CH$_2$OH* → CHOH* + H* on the Si/Ti-terminated C54-TiSi$_2$(131) surface (lattice parameters a < b < c) was studied in optB88-vdW//rev-vdW-DF2 (remark: not checked against measurements), where its ΔE of reaction with adsorbates at infinite separation equals 0.31 eV. scission of surface-bound Pt(CH$_3$)$_2$(CO) into surface-bound Pt(CH$_3$)$_2$ and CO on Pt(111) was studied in rev-vdW-DF2 (remark: this method puts whole depositions too far uphill), where its ΔE of reaction with adsorbates at infinite separation equals -0.24 eV. the reaction N2H4* → 2 NH2* on Ru(0001) precovered with 5.9 CH3 per nm² (1.02 nm² cell) was studied in optB88-vdW//rev-vdW-DF2 (remark: not checked against measurements), where its ΔE of reaction with adsorbates at infinite separation equals -1.77 eV. Within HSE06-D3(BJ)//r2SCAN+rVV10, the etch step SF4(g) → F (on 2 Zn) + SF3 (on 1 O) (SF4 breaking its S-F bond) on bare wurtzite ZnO(10-10) (1.34 nm² cell) (remark: not checked against measurements) is found to have a ΔE$_{rxn}$ from isolated reactants to product of -1.31 eV. Within rev-vdW-DF2 on r2SCAN+rVV10 geometries, the reaction Si-H + NH3 → Si-NH2 + H2 of one molecule with one Si-H bond in silicon-rich a-SiN:H ([H] = 13 at.%, cell composition Si$_{52}$N$_{56}$H$_{16}$) (scissile bond 1.48 Å, one site picked for a low-lying TS, Si reaction center bound to 1 H and 3 N, departing H bound to 1 Si) (remark: the same calculation in r2SCAN+rVV10 missed its lab check on reaction energies; the glass is a bond-switching model) is found to have a final-state energy relative to the free reactant molecule and pristine glass (by-product in the gas phase, negative if exoergic) of -0.57 eV. Within optB88-vdW//rev-vdW-DF2, the surface reaction SiClI$_2$_ads → SiI$_2$_ads + Cl_ads on NiSi(010) terminated by both Ni and Si atoms (axis convention b < a < c) (remark: not checked against measurements) is found to have a ΔE of reaction with adsorbates at infinite separation of -0.75 eV. cleavage of SiH$_2$I$_2$* into SiHI$_2$* + H* on a tetragonal MoSi$_2$(112) slab terminated by Si and pre-covered by 2.4 (CH$_3$)$_3$CN per nm² (in-plane cell area 1.65 nm²) was studied in rev-vdW-DF2 (remark: not checked against measurements), where its ΔE of reaction with adsorbates at infinite separation equals -1.01 eV. Ti(CH$_3$)* + H* → Ti* + CH$_4$* on Ti$_5$Si$_3$(0001) (mixed Si/Ti termination) was studied in RPBE//rev-vdW-DF2 (remark: this method puts whole depositions too far uphill; the program warned about an electronic state), where its ΔE of reaction with adsorbates at infinite separation equals 1.05 eV.